[r2SCAN+rVV10] Pt3Ge(112) [I4/mcm]/AlAs(110) [F-43m]: shortest distance across = 2.38 Å, interface dipole = 0.628 eV
[r2SCAN+rVV10 with HSE06 band edges] MgPSe3(0001) [R-3]/CuInS2(101) [I-42d]: valence offset (film less substrate) = -0.637 eV, conduction offset (film less substrate) = 1.18 eV
[r2SCAN+rVV10] Bi(0001) on KBr(110) (rock salt structure) (remark: this method failed a lab check: a work of adhesion's change between two substrates): work of separation = 0.210 J/m², work of adhesion (at most twice the metal's surface energy) = 0.208 J/m², contact angle = 109 degrees
[r2SCAN+rVV10] Sr2NBr(10-14) [R-3m]/Cu2ZnSiS4(010) [Pmn21]: work of separation = 0.717 J/m², shortest distance across = 1.81 Å, interface dipole = -1.36 eV
[r2SCAN+rVV10 with HSE06 band edges] vertical PbO/Cu2WS4 heterostructure of monolayers: electron barrier from the lower sheet into the upper = 1.82 eV
[r2SCAN+rVV10] HfN(100) [Fm-3m]/FeF2(001) [P42/mnm] (remark: this method failed a lab check: work of separation): work of separation = 2.13 J/m²
[r2SCAN+rVV10] Cmcm Hf3AlN(001) on Pnma SrZrO3(001): shortest distance across = 2.00 Å, interface dipole = 1.47 eV
[r2SCAN+rVV10 with HSE06 band edges] vertical LaOI/MoTeSe heterostructure of monolayers (remark: this method failed a lab check: barrier for holes): hole barrier from the lower sheet into the upper = 1.26 eV
[r2SCAN+rVV10 with HSE06 band edges] Fd-3m SrPd2(110) on Fd-3m MgAl2O4(110) (remark: this method failed a lab check: a barrier's change between two metals on one substrate): electron barrier = 3.19 eV, hole barrier = 4.08 eV
[r2SCAN+rVV10] TiN(001) on La2SiO5(−101) (X1 oxyorthosilicate structure): spacing = 2.04 Å
[r2SCAN+rVV10] R-3m Ba3V2O8(01-12) on Pbca PdS2(001): work of separation = 0.331 J/m², shortest distance across = 2.77 Å, interface dipole = -0.418 eV
[DFT (r2SCAN)] ZrCuSiP [P4/nmm], (001) surface: surface energy = 1.7 J/m²
[r2SCAN+rVV10] W2C(010) [Pbcn]/Ca2V2O7(100) [P-1]: shortest distance across = 1.95 Å, interface dipole = 0.193 eV
[r2SCAN+rVV10] ZrSi2(010) [Cmcm]/TlAlF4(001) [P4/mmm]: shortest distance across = 2.56 Å, interface dipole = 2.24 eV
[r2SCAN+rVV10 with HSE06 band edges] Fm-3m NbN(100) on P63/mmc YCuO2(11-22) (remark: this method failed a lab check: a barrier's change between two metals on one substrate): electron barrier = 1.30 eV, hole barrier = 2.63 eV
[r2SCAN+rVV10] C(0001) [P63/mmc]/LaMg2(111) [Fd-3m]: work of separation = 0.889 J/m², shortest distance across = 2.66 Å, contact potential = 1.21 eV
[DFT (r2SCAN)] Hf5Si3 [P63/mcm]: calculated band gap = 0.0 eV
[r2SCAN+rVV10] Pm-3m Ti3AlN(110) on P63/mmc CaIn2P2(10-10): shortest distance across = 2.33 Å, interface dipole = 0.192 eV
[r2SCAN+rVV10 with HSE06 band edges] AgBr(110) [Fm-3m]/SnO2(110) [P42/mnm], coincidence cell 3: valence offset (film less substrate) = 2.42 eV, conduction offset (film less substrate) = 1.51 eV
[HSE06+SOC] InGaAs (56.25% In)/In0.6875Al0.1875Ga0.125As0.8125Sb0.1875 heterojunction grown on InP(001): electron barrier from the first layer into the second = 0.189 eV, hole barrier from the first layer into the second = -0.209 eV, calculated first layer's gap = 0.601 eV, calculated second layer's gap = 0.581 eV
[r2SCAN+rVV10] Cu2CdGeTe4 (001) surface [I-42m] (remark: may be polar): surface energy = 0.9 J/m²
[r2SCAN+rVV10 with HSE06 band edges] Al4CO4(110) [Cmc21] covered by Ag(111) [Fm-3m] (remark: this method failed a lab check: a barrier's change between two metals on one substrate): electron barrier = 2.46 eV, hole barrier = 2.75 eV
[r2SCAN+rVV10 with HSE06 band edges] I4/mcm BaTe2(112) on I-42d CdSiAs2(110): valence offset (film less substrate) = 0.404 eV, conduction offset (film less substrate) = 0.0301 eV
[r2SCAN+rVV10] CoGa(110) [Pm-3m]/TaN(100) [Fm-3m]: work of separation = 2.63 J/m², shortest distance across = 1.93 Å, contact potential = 1.87 eV